Calculated properties

1. Sn (space group I41/amd), white-tin-type structure, in tension along [100], other stresses relaxed: r²SCAN length of the most stretched Sn–Sn bond at 0% tensile strain 3.050 angstrom, length of the most stretched Sn–Sn bond at 1% tensile strain 3.057 angstrom, length of the most stretched Sn–Sn bond at 2.5% tensile strain 3.070 angstrom, length of the most stretched Sn–Sn bond at 3.8% tensile strain 3.088 angstrom, length of the most stretched Sn–Sn bond at 4.4% tensile strain 3.101 angstrom, length of the most stretched Sn–Sn bond at 4.7% tensile strain 3.120 angstrom
2. amorphous In-Zn-O with In:Zn = 1:1, Zn atom (bonded to 4 O; to 3 O without the defect; 3.52 Å from the defect) at interstitial H (charge -1; as a hydroxyl; nearest metals Zn at 2.4 Å, Zn at 2.5 Å, Zn at 2.6 Å, Zn at 2.8 Å and In at 3.3 Å): LAK on r²SCAN geometries (remark: such values missed their lab check; a learned potential made the glass; it may ionize in a larger cell; metals trap two of the electrons, and in HSE06 such forms are almost never as stable as charge +1) ⁶⁷Zn quadrupole coupling C_Q (eQV_zz/h) 35.7 MHz
3. ordered Hf0.5Zr0.5O2 (space group Pc), defect pair of a Ta-on-Hf substitution and a La-on-Zr substitution, polar orthorhombic phase, Hf and Zr in alternate (001) planes, charge +1, spin 1/2, about C1 symmetry, nucleus: O with 2 Zr at 2.03 to 2.18 Å and 1 Hf at 2.13 Å, 4.56 Å from the atom with the most spin: HSE06 (remark: a lower, rearranged state exists) isotropic hyperfine interaction with the oxygen-17 nucleus -2.49 MHz, anisotropic ¹⁷O hyperfine coupling constant b (A∥ = a + 2b) -3.05 MHz, ¹⁷O quadrupole coupling constant 1.40 MHz, electric field gradient asymmetry parameter 0.76, spin density integrated over the atom's Voronoi cell 0.017 electrons, atomic p spin population ρp (PAW sphere) 0.015 electrons
4. alpha-quartz SiO2 (space group P3221), S on O's site next to Zr on Si's site, net spin 1 μB at charge +1 and 0 μB at charge 0: r²SCAN (remark: it has rearranged away from the named sites; one vibration describes it poorly; such values missed their lab check) SHR in charge state +1, from the geometry of charge state 0 53, ħΩ (charge +1, +1/0 configuration coordinate) 20 meV, SHR in charge state 0, from the geometry of charge state +1 63, ħΩ (charge 0, +1/0 configuration coordinate) 18 meV, FWHM at 0 K of the luminescence from electron capture by a centre of charge +1 0.52 eV
5. VN (space group P-6m2), Pd in an interstitial position: RPBE on r²SCAN geometries (remark: not checked against measurements; it pushes an atom of V off its site) E_sol(Pd) vs. bulk Pd 12.49 eV
6. interstitial O near the interface of amorphous Al2O3 on amorphous In3GaZn2O8, 2.9 Å into the amorphous Al2O3 from interface 2, bonded to 2 Al + 1 In at charge +2, bonded to 2 Al + 1 Zn at charge -2, Fermi level at the VBM of amorphous In3GaZn2O8, against O2 molecules: HISS (remark: one site in one model; its depth differs with its charge; not checked against measurements) ΔHf (q = -1) 3.64 eV
7. amorphous In-Zn oxide (In:Zn = 2:1), In atom (bonded to 5 O; to 6 O without the defect; 2.56 Å from the defect) at an O vacancy (charge 0; the missing O was bonded to 4 In; nearest metals In at 2.0 Å, In at 2.0 Å, In at 2.5 Å, In at 2.6 Å and In at 3.3 Å): r²SCAN (remark: not checked against measurements; a learned potential made the glass; it may ionize in a larger cell; includes a lasting rearrangement of the glass; with the core hole its sign may differ) initial-state In 1s core-level binding energy shift relative to the In average in the defect-free film -0.07 eV, In 1s binding energy shift without final-state effects, relative to the same atom in the absence of the defect 0.37 eV
8. gaseous La(OH), name: hydroxolanthanum: binary-encounter-Bethe (BEB) theory on G0W0 levels//ωB97X-D3(BJ) (remark: not checked against measurements) Maxwellian-averaged ionization rate coefficient at an electron temperature of 2 eV 6.2e-15 m³/s, Maxwellian-averaged ionization rate coefficient at an electron temperature of 3 eV 2e-14 m³/s, Maxwellian-averaged ionization rate coefficient at an electron temperature of 5 eV 5.6e-14 m³/s, Maxwellian-averaged ionization rate coefficient at an electron temperature of 10 eV 1.4e-13 m³/s
9. theta-Al2O3, N-on-O substitution, on the O site with 3 Al neighbours at a mean 1.83 Å, net spin 0 μB at charge +3 and 1 μB at charge +2: r²SCAN (remark: it has rearranged away from the named sites; the same atoms are lower as another defect; one vibration describes it poorly; one charge would lose its carrier to a band; such values missed their lab check) ħΩ (charge +3, +3/+2 configuration coordinate) 66 meV, SHR in charge state +2, from the geometry of charge state +3 88, ħΩ (charge +2, +3/+2 configuration coordinate) 56 meV
10. amorphous Ga-Zn-O with Ga:Zn = 2:1, Ga atom (bonded to 4 O; 2.69 Å from the defect) at an O vacancy with one H 2.3 Å away (charge -1; as H on metal; the missing O was bonded to 2 Ga and 1 Zn; the metals nearest to the vacant site are Zn at 1.2 Å, Ga at 1.7 Å, Ga at 2.5 Å, Ga at 3.0 Å and Ga at 3.1 Å): LAK on r²SCAN geometries (remark: such values missed their lab check; a learned potential made the glass; metals trap two of the electrons) ⁷¹Ga NMR quadrupolar coupling parameter C_Q -16.0 MHz
11. AlAs (space group F-43m), in hydrostatic tension: r²SCAN relative volume change at 12% mean linear strain 40.5 %, relative volume change at 14% mean linear strain 48.2 %, relative volume change at 16% mean linear strain 56.1 %, relative volume change at 18% mean linear strain 64.3 %, relative volume change at 20% mean linear strain 72.8 %
12. the reaction HCOOH* → HCOO* + H* on Ru(10-15) precovered with 1.2 chd per nm², 1.69 nm² cell, chd: 1,3-cyclohexadiene: harmonic transition-state theory on optB88-vdW//rev-vdW-DF2 (remark: the same calculation in rev-vdW-DF2 missed its lab check on clean surfaces' barriers; any barrier to entering the layer is left out) log10 γ (reaction probability per gas-phase collision with the surface, no blocking by the layer, 300 °C) 0.0